At the PBEsol level, TaSbO5 (I4mm, no. 107) (remark: doubtful) shows a mh* (harmonic average over directions) of 1.447 m_e.